First-principles data

Calculations on the reaction Si-O + CH3OH → Si-OCH3 + H-O of one molecule with one Si-O bond in a-HfSiO4 (attack on Si bonded to 4 O, cleaving one typical 1.62 Å bond to O that bridges 2 Si at 133°) with r²SCAN+rVV10 (remark: a learned potential made the glass) yield a zero-point vibrational energy correction for the pre-reactive complex with respect to the separated molecule and glass of 0.17 eV and a ZPE(TS) − ZPE(free gas) − ZPE(empty glass) of 0.03 eV.